Simulation summary

DFT (r2SCAN) run on Ti₂NbVSi₄ (space group Pmmm), (010) plane strained biaxially by -3% finished: volume per atom = 14 Å3/atom